At the r2SCAN+rVV10 level, polar o-HfO2 co-doped on the cation sublattice with Ba (3.12%) and Ta (6.25%) (stress-free, one Hf29Ta2BaO64 SQS, monodomain, 1 = long axis, 3 = polarization direction with fluorite as the nonpolar reference) (remark: not checked against measurements) shows a stiffness matrix element C11 of 377 GPa, a stiffness matrix element C22 of 396 GPa, a stiffness matrix element C33 of 372 GPa, a stiffness matrix element C23 of 131 GPa, a stiffness matrix element C13 of 110 GPa and a stiffness matrix element C12 of 150 GPa.

At the HSE level, polar orthorhombic (Pca21) Hf0.25Zr0.75O2 with Y on 6.25% of the cation sites and compensating vacancies on 1.56% of the O sites (stress-free, one Zr23Hf7Y2O63 SQS, monodomain, 1 = long axis, 3 = polarization direction with fluorite as the nonpolar reference) (remark: not checked against measurements) shows a stiffness matrix element C11 of 342 GPa, a stiffness matrix element C22 of 391 GPa, a stiffness matrix element C33 of 390 GPa, a stiffness matrix element C23 of 129 GPa, a stiffness matrix element C13 of 103 GPa and a stiffness matrix element C12 of 135 GPa.

According to GGA-PBEsol, polar orthorhombic (Pca21) HfO2 with Mg on 6.25% of the cation sites and compensating vacancies on 3.12% of the O sites ((001) thin film under -2% epitaxial strain, equal biaxial, one Hf30Mg2O62 SQS supercell, single-domain, Cartesian 1 along the longest lattice vector of the polar cell, 3 along +P with fluorite as the zero of polarization) (remark: not checked against measurements) has a stiffness matrix element C11 of 385 GPa, a stiffness matrix element C22 of 390 GPa, a stiffness matrix element C33 of 415 GPa, a stiffness matrix element C23 of 150 GPa, a stiffness matrix element C13 of 124 GPa and a stiffness matrix element C12 of 186 GPa.

At the r2SCAN+rVV10 level, polar orthorhombic (Pca21) Hf0.5Zr0.5O2 with Mg on 6.25% of the cation sites and compensating vacancies on 3.12% of the O sites ((111) thin film under -2% epitaxial strain, equal biaxial, one Hf15Zr15Mg2O62 SQS supercell, single-domain, Cartesian 1 along the longest lattice vector of the polar cell, 3 along +P with fluorite as the zero of polarization) (remark: not checked against measurements) shows a stiffness matrix element C11 of 390 GPa, a stiffness matrix element C22 of 405 GPa, a stiffness matrix element C33 of 407 GPa, a stiffness matrix element C23 of 143 GPa, a stiffness matrix element C13 of 129 GPa and a stiffness matrix element C12 of 165 GPa.

At the DFT-LDA level, polar o-HfO2 co-doped on the cation sublattice with Ba (6.25%) and Nb (12.5%) (stress-free, one Hf26Nb4Ba2O64 SQS, monodomain, 1 = long axis, 3 = polarization direction with fluorite as the nonpolar reference) (remark: not checked against measurements) shows a stiffness matrix element C11 of 366 GPa, a stiffness matrix element C22 of 360 GPa, a stiffness matrix element C33 of 349 GPa, a stiffness matrix element C23 of 130 GPa, a stiffness matrix element C13 of 119 GPa and a stiffness matrix element C12 of 151 GPa.

According to HSE, wurtzite-type AlN with strontium substituted on 25% and tin on 25% of the cation sites (0 GPa, Al24Sr12Sn12N48 quasirandom supercell, single configuration, one polar domain) (remark: not checked against measurements) has a stiffness matrix element C11 of 188 GPa, a stiffness matrix element C12 of 92 GPa, a stiffness matrix element C13 of 79 GPa, a stiffness matrix element C33 of 204 GPa and a stiffness matrix element C44 of 58 GPa.

At the DFT-LDA level, polar orthorhombic (Pca21) Hf0.5Zr0.5O2 with Tm on 6.25% of the cation sites and compensating vacancies on 1.56% of the O sites (stress-free, one quasi-random Hf15Zr15Tm2O63 cell, single domain, axis 1 the long one and 3 along the polarization as counted from fluorite) (remark: not checked against measurements) shows a stiffness matrix element C11 of 397 GPa, a stiffness matrix element C22 of 392 GPa, a stiffness matrix element C33 of 382 GPa, a stiffness matrix element C23 of 135 GPa, a stiffness matrix element C13 of 134 GPa and a stiffness matrix element C12 of 167 GPa.